Simulation summary

formula; symmetry; method; E_f [eV atom⁻¹]
DyKSe₄; P4/nbm, #125; r2SCAN+rVV10; -1.37
ScInTe3; C2/m; HSEsol; -0.87